First-principles data

crystal	space group	case	method	remark	result
infinite-layer CuO2Sr	P4/mmm, no. 123	H_O center, 1 in 16	r2SCAN meta-GGA	-	lattice constant a 3.911 Å; lattice constant c 3.443 Å; mean distance from the doped site to its 2 nearest neighbours 1.873 Å; change in volume per atom 0.073 %
GeIrPt	F-43m, no. 216	Pd_Pt center, 1 in 8	r2SCAN+SOC	-	density of states within about 0.4 eV of the Fermi level 0.351 states/eV per atom
tetragonal NbO4Y	I4_1/a, no. 88	(001) slab, 5.4 Å film	HSE06 hybrid DFT	-	ionization energy 8.33 eV
HIOSr	P6_3mc, no. 186	S_I center, 1 in 8	DFT (PBEsol)	-	substitution energy 2.30 eV
Ca3In3PdSn2	P-62m, no. 189	-	SevenNet-l3i5 (machine-learned potential)	-	elastic constant C44 17.89 GPa; Poisson's ratio (Hill average) 0.344; longitudinal speed of sound in a polycrystal 3.306 km/s; transverse speed of sound in a polycrystal 1.612 km/s; elastic Debye temperature 182.0 K
Pd2SnTi	-	(100)-oriented film, about 8 Å thick ({110} on the underlying tetragonal axes)	HISS	-	calculated band gap 0.00 eV
BiI6Na2Tl	R3, no. 146	V_I^× center (site 2 of 2), 30-atom cell	DFT (PBEsol)	-	net spin moment of the cell 1 μB; largest spin moment on one atom 0.416 μB
Ga4NbO16P2V	I-4, no. 82	-	HSE06 hybrid DFT	-	formation energy -2.32 eV per atom
Cd2MgS2Te	P3m1, no. 156	-	HSE06 hybrid DFT	-	formation energy -0.89 eV per atom
Bi2FO9Rb2Sr4	Pmmm, no. 47	middle pair	HSE06 hybrid DFT	doubtful: the cell's symmetry or starting geometry may have kept it from a lower structure	calculated gap between filled and empty levels 0.000 eV
Ge4Ir	P3_121, no. 152	Sc_Ir center, 1 in 6	r2SCAN meta-GGA	-	density of states within about 0.4 eV of the Fermi level 0.292 states/eV per atom
CuHfPd	-	(110)-oriented film, about 7 Å thick, with Mn for the outermost Cu	r2SCAN meta-GGA	-	magnetic moment 0.90 μB per atom
O8SiSrV2	P-3, no. 147	(11-20) slab, 7.9 Å film	r2SCAN meta-GGA	-	work function 5.70 eV
Nb4Ru5Zn	P4/mmm, no. 123	(101) slab, 12.3 Å film	HSE06 hybrid DFT	-	calculated band gap 0.00 eV
Cl2PtTe	-	Te_Pt^× center in a sheet, 32-atom cell	HSE06 hybrid DFT	-	electron affinity 4.69 eV
Ta3RuSe8	Cm	neutral Ta interstitial, 24-atom cell, from the pure elements	PET-OMAD-S (machine-learned potential)	doubtful: it includes the strain energy of another functional's geometry	formation energy 0.11 eV
Ba2BiKO5	Immm, no. 71	P_O center (next to 1 Bi), 1 in 20	HSE06 hybrid DFT	-	substitution energy 4.53 eV
CuFrO	Cmcm, no. 63	-	MS0	-	electron effective mass 0.68 electron masses
ordered Cd0.25Zn0.75Te	R3m, no. 160	-	r2SCAN meta-GGA	-	lattice constant a 4.394 Å; lattice constant c 43.31 Å
TiCoAs	Pnma	Nb substituting for Ti, 1 in 8	HSE06 hybrid DFT	-	density of states within about 0.4 eV of the Fermi level 0.298 states/eV per atom
AlPtY4Zn2	R-3m, no. 166	(11-20) slab, 12.4 Å film	DFT (PBEsol)	-	surface energy 1.17 J/m²
Pt3Au2	R-3m	-	PET-OMat-S (machine-learned potential)	-	elastic constant C44 22.57 GPa; Poisson's ratio (Hill average) 0.409; longitudinal speed of sound in a polycrystal 3.507 km/s; transverse speed of sound in a polycrystal 1.377 km/s; elastic Debye temperature 182.8 K
Hf4SSe6Te	Cm, no. 8	isolated sheet, 2 layers	HSE06+D3	-	calculated band gap 0.82 eV
NbPdTi2	P4/mmm, no. 123	(110) slab, 6.7 Å film	DFT (PBEsol)	-	work function 4.27 eV